DFT results

DFT-LDA run on MgO₅SnTi (Cmc2₁, #36) finished: energy of mixing from MgTi2O5 and MgSn2O5 in the Cmcm structure = 31.25 meV/atom